Calculated properties

formula, space group, system, theory, electron affinity [eV]
Al2AuCuTe4, #82, "(102) slab, terminated by CuAuAl2Te3 over Te, from the bulk band edges", r²SCAN+rVV10, 3.90
ZnCoP2O7, P21/c, "(010) surface, ending in Zn over Co, from the bulk band edges", r²SCAN+U, 2.99
B9Rb4S9, #2, "(010) slab, terminated by Rb3S over S, from the bulk band edges", DFT-HSE06, 1.13
IrSSb, #29, "(001) slab, terminated by Sb over Ir, from the bulk band edges", DFT-r2SCAN, 4.37
As7BiGa8, #216, "(100) slab, terminated by half a plane of Ga over BiAs3, 4 Ga and 4 As, from the bulk band edges", DFT-r2SCAN, 3.95
Ni2Ge3O8, C2/m, "(110) surface, ending in O over O and Ni, from the bulk band edges", DFT-HSE06, 4.07
MnTe5Zn4, #8, "(30-2) slab, terminated by MnTe5Zn4 over MnTe5Zn4, from the bulk band edges", r²SCAN+rVV10, 3.51
GdKO3Pd, #12, "(100) slab, terminated by O over GdO, from the bulk band edges", DFT-HSE06, 1.90
LiNO3, #167, "(10-14) slab, terminated by O over LiNO, from the bulk band edges", DFT-r2SCAN, 3.95
La2O4Sr, #227, "(100) slab, terminated by half a plane of Sr over 2 O, from the bulk band edges", DFT-r2SCAN, 0.49
FeO4Ru, #14, "(11-1) slab, terminated by 0.75 O (out of O) over FeRuO2, from the bulk band edges", DFT-HSE06, 5.83
SSeSi, #12, "(20-1) slab, terminated by S over Se, from the bulk band edges", DFT-HSE06, 3.39